At the r2SCAN+rVV10 level, BiN9 in R-3 shows an electron effective mass m* of 1.77 m₀.
According to PBEsol, rhombohedral K<sub>5</sub>H<sub>4</sub>Br in R-3m has a strong-absorption edge at α = 10 × 10⁴ cm⁻¹ of 3.511 eV, a 589 nm reflectivity of 8.345 %, a n(589 nm) of 1.812, an extinction coefficient κ (λ = 589 nm) of 0.000, a n(193 nm) of 1.522 and an extinction coefficient κ (λ = 193 nm) of 0.598.